First-principles data

Compound	Symmetry	System	Theory	Remark	ΔE vs. the undeformed cell [meV atom⁻¹]	Uniaxial normal stress (compression negative) [GPa]
WMoS4	P-6m2	+1% uniaxial strain along [0001]	GFN1-xTB (tight binding)	doubtful: it relaxed to a cell whose proportions differ from the given one's by over 8%	0.423	0.759